According to HSE06, NiFe3Sn2(PO4)6 (R3) has a calculated electronic band gap of 1.1 eV.
According to r2SCAN, O25PV9 (I-4, #82) has a calculated electronic band gap of 1.1 eV.
At the r2SCAN+rVV10 level, Ba3P3Si (Cmce, #64) shows a calculated electronic band gap of 0.0 eV.
At the HSE06 level, GaNiS2 (I2_12_12_1, #24) shows a calculated electronic band gap of 1.4 eV.
At the r2SCAN level, BaMg6Tl2 (P4/mmm, #123) shows a calculated electronic band gap of 0.0 eV.
At the HSE06 level, CuF6RbRu (C2/c, #15) shows a calculated electronic band gap of 2.4 eV.
According to r2SCAN, Co3MnSc2 (P6_3/mmc, #194) has a calculated electronic band gap of 0.0 eV.
According to HSE06, Ag2Br6CaNa2 (C2/m, #12) has a calculated electronic band gap of 4.0 eV.
At the r2SCAN level, Ta6NbW (Cmmm) shows a calculated electronic band gap of 0.0 eV.
According to HSE06, Ba3CaN6P2 (P-3m1, #164) has a calculated electronic band gap of 1.6 eV.
According to r2SCAN, ZrTiRh6 (P63/mmc) has a calculated electronic band gap of 0.0 eV.
At the HSE06 level, AsPO5 (P212121) shows a calculated electronic band gap of 4.5 eV.
According to r2SCAN+rVV10, TlAgScCl5 (C2/c) has a calculated electronic band gap of 3.1 eV.
According to r2SCAN, InMg2Ni (P6_3/mmc, #194) has a calculated electronic band gap of 0.0 eV.
At the HSE06 level, Rb3CeBi3S8 (R-3m) shows a calculated electronic band gap of 2.2 eV.
At the HSE06 level, Cl8Co2Cs3Rb (P-3m1, #164) shows a calculated electronic band gap of 4.7 eV.